Crystal, Symmetry, Theory, Electron effective mass [m_e]
K2PO3F, Pnma, LAK, 0.52